Task: estimate the r2SCAN+rVV10 result for MnAl2Te4 in I-4.
Answer: K_0 33 GPa

Q: What does r²SCAN give for SrMgPt2Sn in I-4m2?
A: The formation enthalpy is -0.88 eV/atom.

Task: estimate the r²SCAN result for Y6Ge2SbS3 in C2/m.
Answer: Ge-site V_zz 0.92 ×10²¹ V/m², η_Q(Ge) 0.31, magnitude of e²qQ/h at the Ge site 4.38 MHz, highest nuclear quadrupole resonance frequency of germanium 0.724 MHz, Sb-site V_zz 2.50 ×10²¹ V/m² and η_Q(Sb) 0.61

Q: What does r²SCAN give for Sr2AuIn7 in P4mm?
A: The DOS at the Fermi level is 0.25 per eV per atom.

Q: What does r²SCAN give for La2RhAl3 in P63/mmc?
A: The mean La Bader volume is 22.7 Å³, the mean Rh Bader volume is 28.8 Å³ and the mean Al Bader volume is 17.7 Å³.

Q: What does r²SCAN give for ScGeSe in P4/nmm?
A: The wavelength of the reflectance dip is 520 nm and the dip reflectivity R_dip is 38 %.

Q: What does r²SCAN give for MgHfPdZn in F-43m?
A: The imaginary part of the dielectric constant due to interband transitions at 3 eV is 9.5 and the imaginary part of the dielectric constant due to interband transitions at 5 eV is 10.

Q: What does r2SCAN+rVV10 give for La4GaTe2Se in P2/m?
A: The C46 is 21.5 GPa.

Task: estimate the HSE result for Yb2GaAsO6 in C2/m.
Answer: calculated direct band gap 0.39 eV

Task: estimate the r2SCAN+rVV10 result for BaAuAs in P63/mmc.
Answer: R(450 nm) 40 %, R(550 nm) 48 %, R(633 nm) 42 % and R(650 nm) 41 %

Task: estimate the r²SCAN result for LaCeAsO2 in I4mm.
Answer: number of 2p electrons per oxygen atom in filled states 4.6 and O 2p-band center vs. VBM (occupied states) -4.35 eV

Task: estimate the r²SCAN result for Ti4AuGeC2 in P-6m2.
Answer: NN Ti–C separation 2.12 Å, NN Ti–Ge separation 2.74 Å and NN Ti–Au separation 2.86 Å

Q: What does r²SCAN give for Y2CuGa12 in P4/nbm?
A: The average volume per atom is 18.3 Å³ per atom.

Q: What does r²SCAN give for Y3Zr2TaN6 in C2/m?
A: The number of 2p electrons per nitrogen atom in filled states is 4.1 and the E_F-referenced center of mass of the occupied N 2p partial DOS is -4.78 eV.

Task: estimate the HSE result for C14H26Mo2N3NaO17 in P1.
Answer: calculated direct band gap 3.69 eV

Q: What does r²SCAN give for AgZn2 in Cmcm?
A: The spectral width of the hyperbolic regime is 0.00 eV and the interband ε_2 averaged over 800–2500 nm is 24.

Q: What does r2SCAN+rVV10 give for Fr5Pt3N3 in P-62m?
A: The imaginary part of the dielectric constant due to interband transitions at 3 eV is 0.85 and the imaginary part of the dielectric constant due to interband transitions at 5 eV is 3.9.

Task: estimate the r²SCAN result for CrNi3Pt in C2/m.
Answer: nearest-neighbour spacing d(Cr–Cr) 2.44 Å, nearest-neighbour spacing d(Ni–Ni) 2.46 Å and NN Ni–Pt separation 2.50 Å

Q: What does r²SCAN give for Ba2LaRh9 in R-3m?
A: The shear modulus is 36.6 GPa, the Young's modulus E is 100 GPa, the transverse contraction ratio is 0.37, the crystal density is 9.82 g cm⁻³, the bulk modulus is 124 GPa and the universal anisotropy is 1.0.

Q: What does r2SCAN+U give for Rb2KWF6 in Fm-3m?
A: The Rb-site V_zz is 0.00 ×10²¹ V/m², the K-site V_zz is 0.00 ×10²¹ V/m², the W-site V_zz is 0.00 ×10²¹ V/m², the F-site V_zz is 6.46 ×10²¹ V/m² and the η_Q(F) is 0.00.

Task: estimate the r²SCAN result for Bi2HgNpO8 in Cmmm.
Answer: Re(ε) at 633 nm 4.9 and imaginary part of the relative permittivity at 633 nm 1.7

Q: What does r²SCAN give for EuZr4(PO4)6 in R-3?
A: The E_VBM − E_VBM(opposite spin) is 4.07 eV and the spin splitting between the conduction band edges is 0.09 eV.

Q: What does r²SCAN give for SrSO3 in Pnma?
A: The electron band mass is 1.70 mₑ.

Q: What does r²SCAN give for ScAg2Zn in F-43m?
A: The unscreened Drude ħω_p is 5.32 eV, the lowest plasmon frequency is 11.24 eV, the plasmonic quality factor −ε_1/ε_2 at 633 nm is 0.58, the solar-weighted absorptance of an optically thick sample is 37 %, the light transmittance τ_v of a 10 nm layer is 44 % and the interband ε_2 averaged over 800–2500 nm is 28.

Q: What does r²SCAN give for Am in Fm-3m?
A: The DOS at E_F with SOC is 1.68 per eV per atom.

Task: estimate the r2SCAN+rVV10 result for Zr3Te2 in I4/mmm.
Answer: mean Zr Bader volume 19.8 Å³ and mean Te Bader volume 34.3 Å³

Q: What does r²SCAN give for TiCuSb in I4/mmm?
A: The imaginary part of the dielectric constant due to interband transitions at 0.5 eV is 34, the imaginary part of the dielectric constant due to interband transitions at 0.75 eV is 30, the imaginary part of the dielectric constant due to interband transitions at 1 eV is 26, the imaginary part of the dielectric constant due to interband transitions at 1.25 eV is 24, the imaginary part of the dielectric constant due to interband transitions at 1.5 eV is 22 and the imaginary part of the dielectric constant due to interband transitions at 2 eV is 16.

Task: estimate the r2SCAN+rVV10 result for K2La2PaS6 in C2/m.
Answer: hole effective density of states (Nv) at 300 K 8.2e+20 per cm³, separation of the two highest valence bands in the VBM spin channel 2.24 eV and depth of the opposite-spin valence-band top below the VBM 2.29 eV

Q: What does r²SCAN give for PaBe13 in Fm-3c?
A: The average Pa Bader charge is 1.39 e and the average Be Bader charge is -0.11 e.

Task: estimate the r²SCAN result for Sr2Ca2Ga3 in C2/m.
Answer: imaginary part of the dielectric constant due to interband transitions at 0.5 eV 44, imaginary part of the dielectric constant due to interband transitions at 0.75 eV 34, imaginary part of the dielectric constant due to interband transitions at 1 eV 28, imaginary part of the dielectric constant due to interband transitions at 1.25 eV 22, imaginary part of the dielectric constant due to interband transitions at 1.5 eV 18 and imaginary part of the dielectric constant due to interband transitions at 2 eV 13

Q: What does r2SCAN+rVV10 give for Ba2GaTeS5 in Cmc21?
A: The 5d-projected local density of states at the Fermi level per eV per barium atom is 0.017, the 4s-projected local density of states at the Fermi level per eV per gallium atom is 0.001, the 4p-projected local density of states at the Fermi level per eV per gallium atom is 0.003, the 5s-projected local density of states at the Fermi level per eV per tellurium atom is 0.003, the 5p-projected local density of states at the Fermi level per eV per tellurium atom is 0.25 and the 3p-projected local density of states at the Fermi level per eV per sulfur atom is 0.032.

Task: estimate the r²SCAN result for MnCu3 in I4/mmm.
Answer: nearest-neighbour spacing d(Cu–Cu) 2.57 Å and NN Mn–Cu separation 2.57 Å